formula	space group	functional	average volume per atom [Å^3/atom]
tetragonal In₂CuAg₂	I4/mmm, tetragonal	GGA-PBEsol	18.5